We ran DFT-PBE on trigonal PdNi₃Si₂ (P3̄m1, no. 164) and found that its formation energy from the elements is -0.50 eV per atom.
When rhombohedral IrCu₃ (R3̄m, no. 166) is calculated with SevenNet-0 (machine-learned potential), the formation energy from the elements is 0.09 eV per atom.
We ran rSCAN on hexagonal RbSr₂AsI₂ (P6̄m2, no. 187) and found that its formation energy from the elements is -1.64 eV per atom.
When Sc2PdO3S (P-6m2) is calculated with DFT-PBEsol, the formation energy from the elements is -2.05 eV per atom.
We ran DFT-PBE on orthorhombic Co₈GeP₅ (Cmcm, no. 63) and found that its formation energy from the elements is -0.42 eV per atom.
When Ba3HfTi2O9 (Pmm2) is calculated with DFT (LDA) (remark: doubtful: it includes the strain energy of another functional's geometry), the formation energy from the elements is -3.54 eV per atom.
We ran AM05 on rhombohedral TiSiC₂ (R3m, no. 160) and found that its formation energy from the elements is -0.06 eV per atom.
We ran PET-MAD-S 1.6 (machine-learned potential) on trigonal InBiNF (P3m1, no. 156) (remark: doubtful: it includes the strain energy of another functional's geometry) and found that its formation energy from the elements is -0.79 eV per atom.
When Sn2SiGe3 (P3m1) is calculated with optB88-vdW (remark: doubtful: it includes the strain energy of another functional's geometry), the formation energy from the elements is 0.11 eV per atom.
We ran LAK on rhombohedral SrBi₂TiO₆ (R32, no. 155) (remark: doubtful: it includes the strain energy of another functional's geometry) and found that its formation energy from the elements is -2.09 eV per atom.
When hexagonal Mg₅Co₉Sb₇ (P6̄, no. 174) is calculated with DFT-r2SCAN (remark: doubtful: it includes the strain energy of another functional's geometry), the formation energy from the elements is 0.05 eV per atom.
We ran PBE+U on monoclinic RbGdZnF₆ (P2₁/m, no. 11) and found that its formation energy from the elements is -3.51 eV per atom.